[MACE-MPA-0 (machine-learned potential)] monoclinic Co1 Fe1 Ni3 Pt2 (#10): incompressibility = 206 GPa
[PET-MAD-S 1.6 (machine-learned potential)] tetragonal In1 N1 (#136): incompressibility = 130 GPa; vs expt.: In1 N1 (wurtzite, P63mc): bulk modulus = 125.5 GPa (fitted with unusually high pressure derivative 12.7, angle-dispersive X-ray diffraction)